DFT results

Compound; Space group; System; Theory; Remark; Result
porous organosilicate glass (SiCOH) with a CH3:Si ratio of 2:3 (Si27C18O45H54 model); -; one H2 molecule, diffusion bottleneck in a single cell, its center 2.85 Å from the closest atom of the guest-free glass, closest contact d(H···H) = 2.73 Å; rev-vdW-DF2 on r²SCAN+rVV10 geometries; "not checked against measurements; the glass is a bond-switching model; the gas only turns or shifts at the saddle; a lower path may be missing; the top is approximate, as no saddle converged"; "barrier to permeation (highest point of the easiest path through the glass, relative to the free gas) -0.06 eV; barrier to diffusion (highest point of the easiest path through the glass, relative to the lowest site) 0.05 eV"
gas-phase dissociative electron attachment e⁻ + MoO2Cl2(NHMe2) → MoOCl2(NHMe2) + O⁻; -; -; ωB97M-V//ωB97X-D3(BJ); "not checked against measurements; a ground state's spin is unsure"; thermochemical threshold energy at 0 K 3.83 eV
gas-phase reaction SiCl2(CH3)2 → SiCl2CH3 + CH3; -; -; a collision-limit estimate on ωB97M-V//PBE0-D3(BJ) with Lindemann falloff; not checked against measurements; log10 of an upper bound on the rate constant in s⁻¹ (300 °C, in 100 Pa of N2) -17.4
polar orthorhombic (Pca21) HfO2 with Mg on 3.12% of the cation sites and compensating vacancies on 1.56% of the O sites; -; (111) film at +3% biaxial strain, one quasi-random Hf31MgO63 cell, uniform polarization reversal with the polar and spacer layers swapping roles; r²SCAN+rVV10; -; "mean travel of the anions relative to the cations 0.468 Å; effective charge of an anion over its travel -1.93 e"
clean (0001) surface of ruthenium; -; O atom (bonded to H and C) of intact adsorbed acetic acid, surface concentration Γ = 0.99 nm⁻²; RPBE ΔSCF on r²SCAN+rVV10 geometries; -; core-level O 1s binding energy (from the Fermi level, calibrated to one measured line) 533.09 eV
α-quartz SiO2; P3221; Cu on Si's site, net spin 3 μB at charge 0 and 2 μB at charge -1; HISS; such values missed their lab check; "relaxation energy (charge 0, from the geometry of charge -1) 0.97 eV; Huang Rhys factor (charge 0, from the geometry of charge -1) 29; effective phonon energy (charge 0, along the 0/-1 configuration coordinate) 24 meV; relaxation energy (charge -1, from the geometry of charge 0) 1.04 eV; Huang Rhys factor (charge -1, from the geometry of charge 0) 30; effective phonon energy (charge -1, along the 0/-1 configuration coordinate) 26 meV"
neutral K atom interacting with a neutral Mn atom in vacuum; -; unrestricted formalism, lowest electronic state obtained; scalar-relativistic r²SCAN; spin-contaminated, so the true ground state's may differ; "net number of unpaired spins (2.6 Å apart) 4; net number of unpaired spins (2.8 Å apart) 4; net number of unpaired spins (3 Å apart) 4"
diamond-cubic Ge; Fd-3m; H on Ge's site, in the growth that favours it most, with chemical potentials relative to the elements of -0.71 eV for H and 0 eV for Ge; r²SCAN with HSE06 band edges; "an unsure finite-size correction; not checked against measurements"; "formation energy with Fermi level at valence band top (charge -1) 3.49 eV; formation energy with Fermi level at valence band top (charge -2) 3.92 eV; formation energy with Fermi level at valence band top (charge -3) 4.58 eV"